First-principles data

DFT-r2SCAN predicts that an O atom (bonded to 1 In and 3 Zn; 2.83 Å from the defect) at interstitial H (charge -1; as a hydroxyl; nearest metals Zn at 2.2 Å, Zn at 2.2 Å, Zn at 2.6 Å, In at 2.7 Å and In at 2.9 Å) in non-crystalline In-Zn oxide of metal composition In:Zn = 1:2 (remark: not checked against measurements; a learned potential made the glass; it may ionize in a larger cell; metals trap two of the electrons, and in HSE06 such forms are almost never as stable as charge +1; without the cell's charged background, about 0.2 eV higher per unit of positive charge; with the core hole its sign may differ) has an initial-state O 1s core-level binding energy shift relative to the O average in the defect-free film of 0.46 eV and an initial-state O 1s core-level shift (CLS) from the same atom's binding energy in the pristine structure of 0.06 eV.
DFT-r2SCAN predicts that an O atom (bonded to 1 In, 1 Ga and 2 Zn; 3.77 Å from the defect) at interstitial H (charge -1; as a hydroxyl; nearest metals Zn at 2.5 Å, In at 2.6 Å, Zn at 2.9 Å, In at 2.9 Å and Zn at 3.4 Å) in amorphous In-Ga-Zn oxide (In:Ga:Zn = 1:1:4) (remark: not checked against measurements; a learned potential made the glass; metals trap two of the electrons, and in HSE06 such forms are almost never as stable as charge +1; includes a lasting rearrangement of the glass; without the cell's charged background, about 0.2 eV higher per unit of positive charge; with the core hole its sign may differ) has an initial-state O 1s core-level binding energy shift relative to the O average in the defect-free film of 0.25 eV and an initial-state O 1s core-level shift (CLS) from the same atom's binding energy in the pristine structure of -0.05 eV.
DFT-r2SCAN gives an O atom (bonded to 3 In and 1 Ga; 3.25 Å from the defect) at an O vacancy (charge 0; the missing O was bonded to 2 In and 2 Ga; nearest metals In at 1.8 Å, Ga at 1.8 Å, In at 2.1 Å, Ga at 2.3 Å and Ga at 3.7 Å) in non-crystalline In-Ga oxide of metal composition In:Ga = 2:1 (remark: not checked against measurements; a learned potential made the glass; with the core hole its sign may differ) an initial-state O 1s core-level binding energy shift relative to the O average in the defect-free film of 0.42 eV and an initial-state O 1s core-level shift (CLS) from the same atom's binding energy in the pristine structure of -0.10 eV.
DFT-r2SCAN gives an O atom (bonded to 1 In, 1 Ga and 2 Zn; 2.76 Å from the defect) at an O vacancy with one H 2.9 Å away (charge -1; as H on metal; the missing O was bonded to 1 In, 1 Ga and 2 Zn; the metals nearest to the vacant site are Ga at 1.7 Å, In at 1.9 Å, Zn at 2.2 Å, Zn at 2.3 Å and In at 3.6 Å) in a-InGaZnO (In:Ga:Zn = 3:2:1) (remark: not checked against measurements; a learned potential made the glass; it may ionize in a larger cell; metals trap two of the electrons, and in HSE06 such forms are almost never as stable as charge +1; without the cell's charged background, about 0.2 eV higher per unit of positive charge; with the core hole its sign may differ) an initial-state O 1s core-level binding energy shift relative to the O average in the defect-free film of 0.43 eV and an initial-state O 1s core-level shift (CLS) from the same atom's binding energy in the pristine structure of -0.12 eV.
DFT-r2SCAN gives an O atom (bonded to 1 In and 2 Ga; to 1 In and 3 Ga without the defect; 2.90 Å from the defect) at an O vacancy holding one H (charge -1; as H on metal; the missing O was bonded to 3 Ga; nearest metals Ga at 2.0 Å, Ga at 2.2 Å, Ga at 2.2 Å, Ga at 3.4 Å and In at 3.5 Å) in amorphous In-Ga oxide (In:Ga = 1:5) (remark: not checked against measurements; a learned potential made the glass; it may ionize in a larger cell; metals trap two of the electrons, and in HSE06 such forms are almost never as stable as charge +1; without the cell's charged background, about 0.2 eV higher per unit of positive charge; with the core hole its sign may differ) an initial-state O 1s core-level binding energy shift relative to the O average in the defect-free film of 0.27 eV and an initial-state O 1s core-level shift (CLS) from the same atom's binding energy in the pristine structure of -0.26 eV.
DFT-r2SCAN gives an O atom (neighbours Ga at 1.85 Å (which has 4 O), Ga at 1.88 Å (5 O), In at 2.21 Å (5 O); 3.9 Å from the defect) at an O vacancy (charge +2; the missing O was bonded to 2 In and 1 Ga; nearest metals In at 2.1 Å, In at 2.7 Å, Ga at 3.0 Å, Ga at 3.0 Å and Ga at 3.2 Å) in non-crystalline In-Ga oxide of metal composition In:Ga = 1:1 (remark: not checked against measurements; a learned potential made the glass; includes a lasting rearrangement of the glass; without the cell's charged background, about 0.2 eV higher per unit of positive charge; with the core hole its sign may differ) an initial-state O 1s core-level binding energy shift relative to the O average in the defect-free film of -0.15 eV and an initial-state O 1s core-level shift (CLS) from the same atom's binding energy in the pristine structure of -0.53 eV.
DFT-r2SCAN predicts that an O atom (bonded to 1 In, 1 Ga and 1 Zn; to 2 In and 1 Ga without the defect; 2.71 Å from the defect) at an O vacancy with one H 2.2 Å away (charge -1; as H on metal; the missing O was bonded to 3 In and 1 Ga; the metals nearest to the vacant site are Ga at 1.6 Å, In at 2.2 Å, In at 2.5 Å, In at 2.5 Å and Ga at 3.4 Å) in a-InGaZnO (In:Ga:Zn = 2:1:2) (remark: not checked against measurements; a learned potential made the glass; it may ionize in a larger cell; metals trap two of the electrons, and in HSE06 such forms are almost never as stable as charge +1; without the cell's charged background, about 0.2 eV higher per unit of positive charge; with the core hole its sign may differ) has an initial-state O 1s core-level binding energy shift relative to the O average in the defect-free film of -0.96 eV and an initial-state O 1s core-level shift (CLS) from the same atom's binding energy in the pristine structure of -0.45 eV.
DFT-r2SCAN predicts that an O atom (bonded to 1 In and 3 Zn; 3.51 Å from the defect) at an O vacancy holding two H (charge +2; as one H on metal and a hydroxyl; the missing O was bonded to 2 In and 2 Zn; nearest metals Zn at 1.9 Å, Zn at 1.9 Å, In at 2.6 Å, In at 2.9 Å and Zn at 3.3 Å) in non-crystalline In-Zn oxide of metal composition In:Zn = 1:5 (remark: not checked against measurements; a learned potential made the glass; without the cell's charged background, about 0.2 eV higher per unit of positive charge; with the core hole its sign may differ) has an initial-state O 1s core-level binding energy shift relative to the O average in the defect-free film of -0.01 eV and an initial-state O 1s core-level shift (CLS) from the same atom's binding energy in the pristine structure of 0.07 eV.
DFT-r2SCAN gives an O atom (bonded to 1 In, 1 Ga and 1 Zn; 3.01 Å from the defect) at an O vacancy with one H 2.5 Å away (charge -1; as H on metal; the missing O was bonded to 2 In, 1 Ga and 1 Zn; the metals nearest to the vacant site are In at 1.6 Å, Ga at 1.7 Å, Zn at 2.3 Å, In at 2.6 Å and In at 3.5 Å) in a-InGaZnO (In:Ga:Zn = 2:3:1) (remark: not checked against measurements; a learned potential made the glass; metals trap two of the electrons, and in HSE06 such forms are almost never as stable as charge +1; without the cell's charged background, about 0.2 eV higher per unit of positive charge; with the core hole its sign may differ) an initial-state O 1s core-level binding energy shift relative to the O average in the defect-free film of -0.26 eV and an initial-state O 1s core-level shift (CLS) from the same atom's binding energy in the pristine structure of -0.28 eV.
DFT-r2SCAN gives an O atom (bonded to 3 In and 1 Zn; 3.58 Å from the defect) at interstitial H (charge +1; as a hydroxyl; nearest metals Zn at 2.4 Å, In at 2.6 Å, In at 2.7 Å, In at 2.8 Å and Zn at 2.8 Å) in amorphous In-Zn oxide (In:Zn = 5:1) (remark: not checked against measurements; a learned potential made the glass; without the cell's charged background, about 0.2 eV higher per unit of positive charge; with the core hole its sign may differ) an initial-state O 1s core-level binding energy shift relative to the O average in the defect-free film of 0.17 eV and an initial-state O 1s core-level shift (CLS) from the same atom's binding energy in the pristine structure of -0.01 eV.
DFT-r2SCAN predicts that an O atom (bonded to 2 In, 1 Ga and 1 Zn; 3.59 Å from the defect) at an O vacancy holding two H (charge +2; as one H on metal and a hydroxyl; the missing O was bonded to 3 In and 1 Zn; nearest metals In at 2.1 Å, In at 2.2 Å, Zn at 2.7 Å, In at 2.7 Å and Zn at 2.9 Å) in a-InGaZnO (In:Ga:Zn = 3:1:1) (remark: not checked against measurements; a learned potential made the glass; without the cell's charged background, about 0.2 eV higher per unit of positive charge; with the core hole its sign may differ) has an initial-state O 1s core-level binding energy shift relative to the O average in the defect-free film of -0.06 eV and an initial-state O 1s core-level shift (CLS) from the same atom's binding energy in the pristine structure of 0.02 eV.
DFT-r2SCAN gives an O atom (bonded to 2 In and 1 Ga; 3.53 Å from the defect) at an O vacancy (charge +2; the missing O was bonded to 4 In; nearest metals In at 2.2 Å, In at 2.4 Å, In at 2.7 Å, In at 2.7 Å and In at 3.3 Å) in non-crystalline In-Ga oxide of metal composition In:Ga = 3:1 (remark: not checked against measurements; a learned potential made the glass; includes a lasting rearrangement of the glass; without the cell's charged background, about 0.2 eV higher per unit of positive charge; with the core hole its sign may differ) an initial-state O 1s core-level binding energy shift relative to the O average in the defect-free film of -0.23 eV and an initial-state O 1s core-level shift (CLS) from the same atom's binding energy in the pristine structure of 0.08 eV.